Calculated properties

Ba2Nb15O32 (01-15) (R-3, rhombohedral) by DFT (r2SCAN) => surface energy per unit area 1.26 J/m²
Mo5SiB2 (I4/mcm), (001) surface by the study of adsorption in HSE06+D4 (starting from r2SCAN's structures) => ΔE_H* (HSE06+D4) -0.89 eV, ΔE_N* (HSE06+D4) -2.21 eV, ΔE_H* − ΔE_N* at the HSE06-D4 level 1.32 eV
GeSeS (P21/c, monoclinic), substitutional iodine impurity at the selenium site by the study of a defect in HSE06 (with r2SCAN+rVV10's lattice and size correction) => donor ionisation energy EC − ED calculated with HSE06 0.97 eV, defect acceptor ionization energy EA − EV calculated with HSE06 1.82 eV, depth of the deepest CTL from the closest band edge (HSE06 hybrid functional) 0.97 eV
DyWB4 (Pbam, orthorhombic) by r2SCAN+rVV10, with faces that a learned potential relaxed and DFT didn't => 5 nm particle formation energy from slabs optimized with a machine learning potential rather than DFT -0.432 eV/atom
Ca2Bi2O5 (P-1, triclinic) by DFT (r2SCAN) => net magnetic moment μ 0.00 μB/atom
HeHf36 (P-6m2, hexagonal), spin-unpolarized by DFT (r2SCAN) => formation enthalpy 0.07 eV/atom
Be2Ge2AsP3 (C2, monoclinic) by an optimally tuned hybrid (PBE-based, with a spin-orbit correction) => calculated optimally tuned hybrid-functional separation between the lowest direct gap and the fundamental gap 0.35 eV
Ti2TaC3 (Pnma, orthorhombic) by DFT (r2SCAN) => elongation of the equilibrium morphology 1.01, flatness of the equilibrium crystal habit 1, average surface energy γ_avg of the Wulff particle 1.71 J/m², E_f of a 5 nm nanoparticle -0.783 eV/atom, sphericity of the Wulff shape 0.81
PbTi2O6 (311) (Pbcn, orthorhombic), against: TiO2 by band alignment (HSE06, as a correction to r2SCAN+rVV10) => HSE06 barrier height min(Φe, Φh) from TiO2 (rutile) -0.26 eV
NaCa4Ti4NbSi5O25 (P1, triclinic) by r2SCAN+U => shear modulus μ 72 GPa, modulus of elasticity in tension 182 GPa
Ba4LaO5 (R-3m, rhombohedral) by DFT (r2SCAN) => net magnetic moment μ 0.00 μB/atom
YMnW2O8 (Pc, monoclinic) by r2SCAN+U => maximum on-site magnetic moment 4.12 Bohr magnetons, Js 0.00 T, energy gain of the FM state over the most stable alternative spin configuration -25 meV per magnetic atom